At the PET-OMat-S (machine-learned potential) level, the CrNiP (010) surface [No. 62] (7.0 Å thick) (remark: not the ground state) shows a surface energy γ of 1.8 J m-2.

According to HSE06, the BaGa (100) surface [No. 139] (3.7 Å thick) has a density of electronic states g(E) within roughly 0.2 eV on either side of the Fermi level of 0.800 states/eV per atom.